Computed values

Crystal & Symmetry & System & Method & Average outward displacement of the defect's nearest neighbors [Å] & Maximum host-atom displacement Δr$_{max}$ [Å] \\
\hline
YGaSc$_4$N$_6$ & P2/m, no. 10 & neutral Sc-site vacancy (site 2 of 2), 24 atoms per supercell & DFT (PBE) & 0.113 & 0.311 \\
TaNbCN & R3m & neutral Nb vacancy, 28-atom cell & DFT (r2SCAN) & 0.055 & 0.158 \\